First-principles data

According to vdW-DF3-opt1, the Ni$_{2}$Si(111) surface (space group Fm$\bar{3}$m) (15.2 Å film) has a WF of 4.74 eV. In the lab, Ni2Si (Pnma) shows a work function of 4.9 eV.
At the HISS level, CoNi$_{4}$ (space group I4/m) shows a calculated energy gap of 0.00 eV.
At the PBEsol level, a neutral vacancy on the calcium sublattice in CaCuSn (space group P31m) (27-atom cell) shows an electronic DOS in a window of about ±0.4 eV centered on the Fermi energy of 0.482 states/eV per atom.
At the LMBJ level, BaAl$_{2}$O$_{4}$ (space group P2$_{1}$/m) (remark: doubtful) shows a hole effective mass (harmonic mean over directions) of 2.646 m_0.
According to LDA, β-Cr$_{2}$N (space group P$\bar{3}$1m) (remark: doubtful: it includes the strain energy of another functional's geometry) has a heat of formation of -0.73 eV/atom. In the lab, it shows a formation enthalpy of -27.3 kcal/mol, or -0.395 eV/atom (298 K).
At the HSE06 level, neutral nitrogen at an interstitial site in RhIn$_{5}$ (space group Pmma) (24-atom cell, Rh-rich) (remark: doubtful: it includes the strain energy of another functional's geometry) shows a formation enthalpy of 1.54 eV.
At the HSE06 level, the scheelite-type CsTcO$_{4}$(001) surface (10.4 Å film) shows an E$_{vac}$ − E$_{CBM}$ of 3.19 eV.
At the TM level, Ti$_{3}$InS$_{6}$ (space group R$\bar{3}$) shows an electronic DOS in a window of about ±0.2 eV centered on the Fermi energy of 0.420 states/eV per atom.
According to r2SCAN+rVV10, neutral lithium at an interstitial site in Cd$_{2}$Hg$_{3}$S$_{3}$Se$_{2}$ (space group Imm2) (30-atom cell, from the pure elements) has a formation enthalpy of -0.80 eV.
According to r2SCAN+rVV10, Pt substituting for Ni in NiC2N2S2 (space group C2/m) (1 in 4) has an a of 10.41 Å, a unit cell dimension b of 3.721 Å, a lattice constant c of 6.026 Å, an average distance from the dopant site to its 2 nearest neighbors of 1.943 Å and a per-atom volume change ΔV/V$_{0}$ of 4.216 %.
At the WC level, BaSrAl$_{4}$Ge$_{4}$ (space group Cmmm) (remark: doubtful: it includes the strain energy of another functional's geometry) shows an alloy formation enthalpy from the I4/mmm parent compounds BaAl$_{2}$Ge$_{2}$ and SrAl$_{2}$Ge$_{2}$ of 1.780 meV atom⁻¹.
According to LDA, an arsenic substitutional on germanium in YCoRuGe$_{2}$ (space group I$\bar{4}$m2) (25% As) has an electronic DOS in a window of about ±0.4 eV centered on the Fermi energy of 0.468 states/eV per atom.
At the HSE06 level, the NbAu$_{4}$Ag(110) surface (space group P4/mmm) (8.1 Å film) (remark: doubtful: it includes the strain energy of another functional's geometry) shows a surface energy γ of 1.26 J m⁻².
At the r2SCAN level, β-HfMo2O8 (space group C2/c) shows a cell volume per atom of 12.8 A^3/atom.
At the PBEsol+U level, a fluorine substitutional on oxygen (6-fold site) in antiferrodistortive SrTiO$_{3}$ (4.17% F) (remark: doubtful: the moment doesn't fit the electron count, so bands are partly filled on this k-mesh) shows a net magnetic moment of the simulation cell (spin only) of 0.639 Bohr magnetons and a maximum spin magnetic moment on a single atom of 0.118 Bohr magnetons.
At the MACE-MPA-0 (machine-learned potential) level, the Rh$_{3}$Al$_{4}$(0001) surface (space group R$\bar{3}$m) (20.2 Å film) shows a surface energy γ of 1.40 J m⁻².
At the r2SCAN level, the FeAlGe(001) surface (space group P4/nmm) (5.5 Å film) shows a WF of 4.02 eV.
According to r2SCAN+SOC, the CsBiN(110) surface (space group C2/m) (9.2 Å film) has a surface energy γ of 0.19 J m⁻².
According to GAM, a neutral vacancy on the cobalt sublattice in MnCo$_{2}$Si (space group P4/mmm) (32-atom cell) has an electronic DOS in a window of about ±0.4 eV centered on the Fermi energy of 0.600 states/eV per atom, a net magnetic moment of the simulation cell (spin only) of 37.76 Bohr magnetons and a maximum spin magnetic moment on a single atom of 3.319 Bohr magnetons.
At the PBEsol level, a neutral Ca vacancy in CaHg2 (space group P6/mmm) (36-atom cell, Hg-rich) shows a formation enthalpy of 0.64 eV.
At the HLE17 level, a film with its surfaces parallel to the (110) planes of SnAu (about 15 Å thick, with Bi for the outermost Sn) shows a WF of 4.85 eV.
At the PBEsol level, TiNbCo$_{4}$ (space group C2/m) shows an electronic DOS in a window of about ±0.4 eV centered on the Fermi energy of 1.420 states/eV per atom.
At the r2SCAN level, CuZnCdInS$_{4}$ (space group I$\bar{4}$) shows a K$_{0}$ of 71 GPa.
According to vdW-DF3-opt1, the HfV$_{2}$Ga$_{4}$(101) surface (space group I4/mmm) (16.0 Å film) (remark: doubtful: it includes the strain energy of another functional's geometry) has a surface energy γ of 1.74 J m⁻².
At the HSE12 level, the (100) surface of ScNiSn (space group Pnma) (6.6 Å film) shows an electronic DOS in a window of about ±0.2 eV centered on the Fermi energy of 0.332 states/eV per atom.
At the LDA level, the HfGeO$_{4}$(100) surface (space group P$\bar{4}$2$_{1}$m) (4.6 Å film) (remark: doubtful: it includes the strain energy of another functional's geometry) shows a surface energy γ of 1.41 J m⁻².
According to EAM (force field), Ti$_{8}$Ta$_{4}$Co$_{3}$Ni (space group I4/mmm) has an elastic Debye temperature θ$_{D}$ of 268.8 K.
According to PET-OMAD-S (machine-learned potential), Sc$_{8}$C$_{2}$N$_{3}$ (space group C2/m) has a cell volume per atom of 14.7 A^3/atom.
At the PBEsol level, a manganese substitutional on niobium in cubic BaNbO$_{3}$ (25% Mn) shows an electronic DOS in a window of about ±0.4 eV centered on the Fermi energy of 0.282 states/eV per atom, a spin polarization P close to the Fermi level of 4.42 %, a net magnetic moment of the simulation cell (spin only) of 3.528 Bohr magnetons and a maximum spin magnetic moment on a single atom of 3.870 Bohr magnetons.
According to r2SCAN, MgZr3 (space group R-3m) has a cell volume per atom of 23.4 A^3/atom.
At the r2SCAN level, a neutral vacancy on the oxygen sublattice (site 4 of 5) in Lu$_{2}$AlNbO$_{7}$ (space group Cm) (33-atom cell) (remark: doubtful) shows a calculated largest spacing between adjacent energy levels near the Fermi level of 2.214 eV.
According to r2SCAN, a free-standing 2D crystal of MnNiS$_{4}$ has an a of 3.335 Å, a unit cell dimension b of 5.763 Å and a thickness excluding van der Waals radii of 2.566 Å.